Formula	Space group	Theory	ε_1 at 633 nm	Imaginary part of the dielectric function at 633 nm
Cu6InAl	Pmm2	r2SCAN meta-GGA	-13	3.9